amorphous InGaZnO4 with 6.9 OH per nm², Sn atom (in Br2HOSn; bonded to O and 2 Br, and to 3 O of the surface) of the adsorbed product of the step O-SnBr3* + H2O → O-SnBr2(OH)* + HBr (earlier: SnBr4 binds at O-H and loses Br as HBr), coverage 0.86 per nm² / PBEsol ΔSCF on r2SCAN+rVV10 geometries (remark: its lab check passed, but had no case like this; one small patch, and a learned potential made the glass; the surface is metastable, as it has a lower form; its calibration, in a metal, may not carry over; the product may have lower forms) / E_B(Sn 3d5/2) (adsorbate-free surface E_vac = 0, calibrated to one experimental line) 491.54 eV